At the RPBE level, bismuth diffusion in the Rh lattice (remark: the same calculation in r2SCAN missed its lab check) shows a migration energy of the Bi–vacancy pair on Rh sites of 1.82 eV.